DFT-HSE06 gives ordered Mg₂Si₀.₅Ge₀.₅ (P4/mmm, #123) a cell volume per atom of 21.3 Å³/atom.

optB88-vdW predicts that TiCu2Ni3 (Imm2) has a cell volume per atom of 12.1 Å³/atom.